4H-SiC(0001), with one H on each top Si atom, reaction Si-H* + Ru(EtCp)2 → Si-Ru(EtCp)* + EtCpH (Ru(EtCp)2 = bis(ethylcyclopentadienyl)ruthenium), 0.98 nm² cell | rev-vdW-DF2//r2SCAN+rVV10 (remark: r2SCAN+rVV10 missed its lab check on barriers; a lower path may exist; on the hexagonally stacked one of this polytype's two terraces; the saddle covers only part of the step; the saddle may be that of another motion) | transition-state energy (relative to the separated reactants) 2.66 eV
clean (0001) surface of ruthenium, reaction Ru(EtCp)2 → C14H17Ru* + H* (by C-H scission; Ru(EtCp)2 = bis(ethylcyclopentadienyl)ruthenium) at a full inhibitor layer of acetic acid (bound by AcOH → C2H3O2* + ½ H2; 7.6 per nm²), less one molecule per cell,, supercell area of 1.57 nm² | r2SCAN+rVV10 (remark: not checked against measurements) | transition-state energy (relative to the separated reactants) 0.49 eV | activation barrier (from the adsorbed state) 1.14 eV | shift of the transition-state energy by the inhibitor (inhibited less uninhibited surface, each at its best site) 2.78 eV | reaction energy (from the separated reactants to the adsorbed products) -0.19 eV
a-HfO₂ with a surface OH coverage of 6.7 per nm², reaction Hf(NMe2)4 → HfC8H24N4(H)* (in which the surface's O-H bond parts, with what it took from the surface in brackets; Hf(NMe2)4 = tetrakis(dimethylamido)hafnium) at a full inhibitor layer of trichloro(propyl)silane (bound by Si(nPr)Cl3 + H* → SiC3H7Cl2* + HCl; 2.5 per nm²), less one molecule per cell,, supercell area of 1.19 nm² | optB88-vdW//r2SCAN+rVV10 (remark: not checked against measurements; one patch of a glass that a learned potential made) | transition-state energy (relative to the separated reactants) -1.12 eV | activation barrier (from the adsorbed state) 0.16 eV | shift of the transition-state energy by the inhibitor (inhibited less uninhibited surface, each at its best site) 1.16 eV
amorphous Si3N4 with 4.3 NH2 and 4.3 NH per nm², reaction [C2H3O2]* + Ru(EtCp)2 → EtCp* + [C2H3O2]Ru(EtCp) (Ru(EtCp)2 = bis(ethylcyclopentadienyl)ruthenium) at a full inhibitor layer of acetic acid (bound by AcOH + NH2* → C2H3O2* + NH3; 4.3 per nm²), less one molecule per cell,, 1.16 nm² cell | r2SCAN+rVV10 (remark: not checked against measurements; from a constrained structure, not a true saddle; its edge-sharing tetrahedra may be unusually reactive; one patch of a glass that a learned potential made; the slab has a lower form) | transition-state energy (relative to the separated reactants) 4.37 eV | activation barrier (from the adsorbed state) 5.35 eV